Simulation summary

With DFT-r2SCAN, we obtain for substitutional vanadium on the hafnium site in Ge1 Hf1 O4 [C2/c] (1-in-4 replacement) (remark: doubtful) a total magnetic moment per cell of 1 Bohr magnetons.
With DFT-r2SCAN, we obtain for titanium vanadium oxide (TiV3O8) [Cm] a magnetization M of 0.25 Bohr magnetons per atom.
With DFT-r2SCAN, we obtain for the (10-11) surface of BeF2 [P6222] (6.6 Å film) an ionisation energy of 9.83 eV.
Calculations on Ga4 In2 S3 Se3 [Cm] with PET-OMat-S+D3(BJ) (machine-learned potential) yield a V/N of 24.5 Å³ per atom.
Calculations on a (110) film of Ge1 Se2 (ca. 7 Å thick, outermost selenium exchanged for oxygen) with RPBE+D3 yield a work function Φ of 4.71 eV.
Calculations on the (11-20) surface of beta-CuCl (film 5.7 angstroms in thickness) with PBE+D3(BJ) yield an ionisation energy of 5.54 eV.
Calculations on a Vac_B⁰ center in B1 N1 [I-4m2] (32-atom supercell at -2% equibiaxial strain parallel to (001), N-rich growth conditions) with DFT (LDA) (remark: doubtful: it includes the strain energy of another functional's geometry) yield a formation energy of 5.43 eV.
Calculations on the (110) surface of MoB4 [Immm] (10.1 Å film) with PET-OMat-S (machine-learned potential) yield a surface energy of 1.86 J m⁻².
With DFT (LDA), we obtain for a sheet of NbSe2 [P63/mmc] (1 layer) (remark: doubtful: it includes the strain energy of another functional's geometry) a formation energy from the elements of -0.82 eV/atom.
With r²SCAN+rVV10, we obtain for a sheet of Ge1 Sb2 Te4 [R3m] (thickness 1 layer) a theoretical electronic band gap of 0.50 eV.
With DFT-PBEsol, we obtain for lithium iron fluoride (LiFeF4) [Cmmm] (remark: not the ground state; doubtful) a CBM effective mass of 5.57 mₑ.
With rev-vdW-DF2, we obtain for a sheet of Cr1 I1 P1 [R3m] (3L) (remark: doubtful) a work function Φ of 4.59 eV.
With r²SCAN+rVV10, we obtain for the (110) surface of AlSb [F-43m] (17.4 Å film) (remark: doubtful: it includes the strain energy of another functional's geometry) a surface energy of 0.76 J m⁻².
Calculations on the (110) surface of beryllium iron cobalt silicide (BeFeCoSi) [F-43m] (film 3.8 angstroms in thickness) with DFT-PBEsol (remark: doubtful) yield a theoretical electronic band gap of 0.00 eV.
Calculations on a Vac_Mg⁰ center (site 1 of 2) in magnesium zinc oxide (MgZn2O3) [R3] (simulation box of 24 atoms) with DFT (LDA) (remark: doubtful: the moment doesn't fit the electron count, so bands are partly filled on this k-mesh) yield a total magnetic moment per cell of 1.74 Bohr magnetons and a maximum site-projected spin moment of 0.279 Bohr magnetons.
Calculations on a neutral W-on-Al antisite (next to 8 Al, 2 Mo and 2 W) in Ti2WMoAl12 [I4/mmm] (32-atom cell) with DFT-PBEsol yield an average outward relaxation of the first-neighbor shell around the defect of -0.007 angstrom and a maximum atomic displacement in the host lattice of 0.034 angstrom.
Calculations on a Li_i⁰ center in ordered Hf0.5Zr0.5O2 [Pmma] (pure-element reservoirs, 24-atom supercell) with DFT-PBEsol yield a formation energy of 0.38 eV.
With DFT-PBE, we obtain for the (100) surface of β-Ga2O3 [C2/m] (6.0 Å film) an ionisation energy of 7.01 eV.
With DFT-r2SCAN, we obtain for a sheet of CrSBr [Pmmn] (2 layers) an ionisation energy of 6.39 eV.
Calculations on ordered W0.5Mo0.5S1.5Se0.5 [Pm] with GLLB-SC yield a theoretical Eg (direct) of 1.799 eV.
With DFT-PBEsol, we obtain for a neutral Si vacancy in PtSiS [P213] (24-atom cell, from the pure elements) (remark: doubtful: it includes the strain energy of another functional's geometry) a formation energy of 4.28 eV.
Calculations on the (10-10) surface of wurtzite GaSb [P6_3mc] (film 7.5 angstroms in thickness) with DFT (LDA) yield an ionisation energy of 4.69 eV. In the lab, GaSb (F-43m) shows an ionisation energy of 4.76 eV.
With r²SCAN+rVV10, we obtain for As1 Cl1 Ti1 [P3m1] a hole conductivity effective mass (directional harmonic mean) of 2.551 mₑ, a Voigt–Reuss–Hill shear modulus of 21.03 GPa, a VRH-averaged elastic modulus E of 51.86 GPa, a stiffness matrix element C11 of 106.2 GPa and a stiffness matrix element C12 of 25.07 GPa.
With DFT-r2SCAN, we obtain for the Pb-Sn compound Pb3Sn [C2/m] a density of states within about 0.4 eV of the Fermi energy of 0.491 states/eV per atom.